compound, space group, method, formation energy [eV/atom]
HfP2Sr, R-3m, r²SCAN+rVV10, -1.41
Sn3As2, R-3m, vdW-DF3-opt2, -0.09
B8O3Sc7, P-3m1, r²SCAN, -1.71
Cs2TlGaTe4, I-42m, r²SCAN, -0.78
AcAlO3, Pm-3m, r²SCAN, -3.60
AsGa2Hf4Ni4Sb, I-4, r²SCAN, -0.75
PoRa, Fm-3m, r²SCAN, -1.78
B4Cs5O12Sc2Tl, P-1, r²SCAN, -2.57
KAuS, C2/m, r²SCAN+rVV10, -0.81
FeO5Si2, Cccm, r²SCAN+U, -2.67
Nb3SiTc4Zn, I4mm, GGA-PBEsol, -0.30
BaInKLiNaTe3, P3m1, r²SCAN, -1.18